Computed values

We ran DFT-r2SCAN on tetragonal Mo5As4 (I4/m) and found that its mass density is 8.48 g cm⁻³, its signed distance to the hull of all other phases (positive above) is -80 meV/atom, its cohesive energy of the solid is 4.71 eV atom⁻¹ and its density of states at the Fermi level is 0.41 per eV per atom.
We ran r2SCAN+U on orthorhombic iron orthogermanate (Fe2GeO4) (Pnma) and found that its magnetic moment is 0.00 μB per atom.